First-principles data

Q: What does GW (G₀W₀@r2SCAN) give for monoclinic NaTeF5 (Cm)?
A: The theoretical E_gap is 9.09 eV.

Task: estimate the r²SCAN result for H-LaBO3.
Answer: theoretical E_gap 4.74 eV

Q: What does vdW-DF3-opt2 give for BiICl2 (P21/m)?
A: The theoretical E_gap is 1.61 eV.

Q: What does HSE give for rhombohedral KZn4P3 (R-3m)?
A: The theoretical E_gap is 1.16 eV.